Simulation summary

## Ta3NbC2N2 [P-6m2], (11-20) surface, 7.4 Å film
N12 results
remark: doubtful: it includes the strain energy of another functional's geometry
surface energy: 2.9 J/m^2

## PtCu4 [I4/mmm], (110) surface, 7.7 Å film
SG4 results
remark: doubtful: it includes the strain energy of another functional's geometry
surface energy: 1.9 J/m^2

## TiMn2Al [Fm-3m], (110) surface, 10.4 Å film
WC results
remark: doubtful: it includes the strain energy of another functional's geometry
surface energy: 2.6 J/m^2

## W₅Ag₃(010) surface [Immm], 11.3 Å film
PET-OMat-S (machine-learned potential) results
surface energy: 1.9 J/m^2

## HfTaB₄(11-20) surface [P6/mmm], 9.3 Å film
LDA results
remark: doubtful: it includes the strain energy of another functional's geometry
surface energy: 3.3 J/m^2

## Pb4CdS5 [Immm], (001) surface, 10.3 Å film
HSE12s results
remark: doubtful: it includes the strain energy of another functional's geometry
surface energy: 0.6 J/m^2

## CaIrP(001) surface [P2₁3], 6.1 Å film
PBEsol results
surface energy: 1.5 J/m^2

## Nb₆Mo(100) surface [C2/m], 10.2 Å film
LDA results
remark: doubtful: it includes the strain energy of another functional's geometry
surface energy: 2.8 J/m^2

## Mn₅Fe₂Ni₃(110) surface [P4/mmm], 4.0 Å film
HSE06 results
remark: doubtful: it includes the strain energy of another functional's geometry
surface energy: 1.3 J/m^2

## ScHfIrCo(110) surface [F-43m], 9.0 Å film
BEEF-vdW results
remark: doubtful: it includes the strain energy of another functional's geometry
surface energy: 1.8 J/m^2

## Ca₂Au₂Cu(100) surface [Immm], 6.3 Å film
TM results
remark: doubtful: it includes the strain energy of another functional's geometry
surface energy: 1.1 J/m^2

## Sc₂HfB₆(10-10) surface [P6/mmm], 4.7 Å film
HSE12 results
remark: doubtful: it includes the strain energy of another functional's geometry
surface energy: 3.3 J/m^2